Computed values

kesterite Cu2ZnSiS4 was studied in AFQMC, where its crystal binding energy relative to isolated atoms equals 3.915 eV/atom.
rock-salt CdS (Fm-3m) was studied in AFQMC, where its crystal binding energy relative to isolated atoms equals 2.783 eV/atom. In experiments on CdS (P63mc), the cohesive energy is 128 kcal/mol.
Within AFQMC, Na3HF2 (P-3m1) is found to have a crystal binding energy relative to isolated atoms of 3.299 eV/atom.
zinc-blende CdSe (F-43m) was studied in AFQMC, where its crystal binding energy relative to isolated atoms equals 2.590 eV/atom. Experimentally, CdSe (P63mc) has a cohesive energy of 2.46 eV per atom (Born-Haber cycle).
Within AFQMC, Al2Si2SO5 (Cm) is found to have a crystal binding energy relative to isolated atoms of 5.929 eV/atom.
Li9SbAs2 (Immm) was studied in AFQMC, where its crystal binding energy relative to isolated atoms equals 2.740 eV/atom.